Calculated properties

Q: What does LDA+U+SOC give for a Gd(Y) center in CaC2-type YC₂ (1 in 8)?
A: The electronic DOS in a window of about ±0.4 eV centered on the Fermi energy is 0.258 states/eV per atom, the total magnetic moment per cell is 6.996 μ_B, the maximum atom-resolved spin moment is 6.842 μ_B and the magnitude of the largest atomic orbital magnetic moment is 0.010 μ_B.

Task: estimate the HSE result for Ag₃Te (Pm-3m, cubic) (remark: doubtful).
Answer: electronic DOS in a window of about ±0.4 eV centered on the Fermi energy 0.189 states/eV per atom

Task: estimate the r²SCAN result for a neutral O interstitial in Ti5TaC5 (P-1) (33-atom cell).
Answer: electronic DOS in a window of about ±0.4 eV centered on the Fermi energy 0.311 states/eV per atom

Task: estimate the r²SCAN result for Mg₈AuAl₂ (Immm, orthorhombic).
Answer: electronic DOS in a window of about ±0.4 eV centered on the Fermi energy 0.321 states/eV per atom